trigonal Hf3Mo3C2N4 (space group #164) | r2SCAN | volume 11.4 A^3/atom